When TbFeO3 in Pnma, No. 62 is calculated with HSE06 (remark: 4f levels left out), the computed energy gap is 3.63 eV.